Calculated properties

* amorphous HfLaON (21.4 at.% Hf, 15.5 at.% La, 56.7 at.% O and 6.3 at.% N): DFT-r2SCAN (remark: a learned potential made the glass) ε(0) 21.8
* amorphous tantalum silicon titanium oxide (Ta0.72Si0.2Ti0.08O2.36): r2SCAN+rVV10 (remark: a learned potential made the glass) mass density 6.127 g/cm^3, Young's modulus 88.4 GPa, average coordination number of the cations 5.18, average bond distance 1.890 Å, formation energy E_f -3.03 eV/atom
* amorphous Te-Se-Ge-Sb (24 at.% Se, 22 at.% Ge and 22 at.% Sb, balance Te): r2SCAN with HSE06's shift (remark: a learned potential made the glass; this method failed a lab check: Tauc gap, between like materials) computed optical gap E_opt from Tauc extrapolation 0.857 eV
* amorphous Al57La36Hf7 oxide: r2SCAN+rVV10 (remark: a learned potential made the glass) mass density 4.935 g/cm^3, Young's modulus 98.6 GPa, average coordination number of the cations 5.38, average bond distance 2.152 Å, formation energy E_f -3.47 eV/atom
* amorphous Se-Ge-Si (36 at.% Ge and 16 at.% Si, balance Se): DFT-HSE06 (remark: a learned potential made the glass) computed band gap Eg excluding band-tail states 2.01 eV
* amorphous Zr93Hf7 oxide: DFT-r2SCAN (remark: a learned potential made the glass) ε(0) 24.2
* amorphous Ga79Si21 oxide: DFT-r2SCAN (remark: a learned potential made the glass) ε(0) 9.28
* amorphous Se-Ge-In (25 at.% Ge and 20 at.% In, balance Se): r2SCAN with HSE06's shift (remark: a learned potential made the glass) refractive index n at λ = 1550 nm 3.220
* amorphous aluminum titanium zirconium oxide (Al0.5Ti0.28Zr0.22O1.75): DFT-r2SCAN (remark: a learned potential made the glass) ε(0) 16.8
* amorphous Si:H (42 at.% H, density 2.069 g/cm³): DFT-r2SCAN (remark: a learned potential made the glass) ε(0) 11.6
* amorphous Te-Se-Ge (17 at.% Se and 8 at.% Ge, balance Te): r2SCAN with HSE06's shift (remark: a learned potential made the glass) refractive index n at λ = 1550 nm 4.461
* amorphous Fe56Co20Zr13B11: DFT-r2SCAN (remark: a learned potential made the glass) mass density 7.514 g/cm^3, average bond distance 2.594 Å, formation energy E_f 0.00597 eV/atom
* amorphous aluminum magnesium silicon oxide (Al0.47Mg0.33Si0.2O1.435): DFT-HSE06 (remark: a learned potential made the glass) computed band gap including tail states 5.25 eV
* amorphous Te-Ga-Se (17 at.% Ga and 6 at.% Se, balance Te): r2SCAN+rVV10 (remark: a learned potential made the glass) mass density 5.494 g/cm^3, Young's modulus 22.1 GPa, mean coordination number ⟨r⟩ 2.64, average bond distance 2.718 Å, formation energy E_f -0.0836 eV/atom
* amorphous zinc indium tin gallium oxide (Zn0.49In0.24Sn0.14Ga0.13O1.325): DFT-r2SCAN (remark: a learned potential made the glass) ε(0) 13.3
* amorphous Se-Si-Te-Ge (37 at.% Si, 13 at.% Te and 11 at.% Ge, balance Se): r2SCAN with HSE06's shift (remark: a learned potential made the glass; this method failed a lab check: Tauc gap, between like materials) computed optical gap E_opt from Tauc extrapolation 1.48 eV
* amorphous hafnium magnesium zirconium oxide (Hf0.46Mg0.36Zr0.18O1.64): DFT-r2SCAN (remark: a learned potential made the glass) ε(0) 18.8
* amorphous indium aluminum silicon oxide (In0.78Al0.13Si0.09O1.545): r2SCAN+rVV10 (remark: a learned potential made the glass) mass density 6.061 g/cm^3, Young's modulus 106 GPa, average coordination number of the cations 5.30, average bond distance 2.078 Å, formation energy E_f -2.08 eV/atom
* amorphous Hf–Mg–Sr–O–N (21.6 at.% Hf, 15.2 at.% Mg, 3.2 at.% Sr, 56.3 at.% O and 3.6 at.% N): r2SCAN with HSE06's shift (remark: a learned potential made the glass) computed optical gap E_opt from Tauc extrapolation 4.54 eV, refractive index n at λ = 633 nm 1.979
* amorphous hafnium barium tantalum oxide (Hf0.58Ba0.29Ta0.13O1.775): r2SCAN+rVV10 (remark: a learned potential made the glass) mass density 7.720 g/cm^3, Young's modulus 92.4 GPa, average coordination number of the cations 6.56, average bond distance 2.337 Å, formation energy E_f -3.54 eV/atom
* amorphous Sb-Se-Te-As (36 at.% Se, 20 at.% Te and 6 at.% As, balance Sb): DFT-r2SCAN (remark: a learned potential made the glass) ε(0) 34.6
* amorphous indium zinc zirconium oxide (In0.5Zn0.44Zr0.06O1.31): r2SCAN with HSE06's shift (remark: a learned potential made the glass) refractive index n at λ = 633 nm 2.131
* amorphous ZrHfAlON (14.1 at.% Zr, 13.8 at.% Hf, 7.4 at.% Al, 60.1 at.% O and 4.5 at.% N): r2SCAN+rVV10 (remark: a learned potential made the glass) mass density 6.831 g/cm^3, Young's modulus 140 GPa, average coordination number of the cations 6.07, average bond distance 2.084 Å, formation energy E_f -3.44 eV/atom
* amorphous SiBON (22.9 at.% Si, 15.3 at.% B, 48.2 at.% O and 13.6 at.% N): r2SCAN+rVV10 (remark: a learned potential made the glass) mass density 2.243 g/cm^3, Young's modulus 78.8 GPa, average coordination number of the cations 3.57, average bond distance 1.571 Å, formation energy E_f -2.33 eV/atom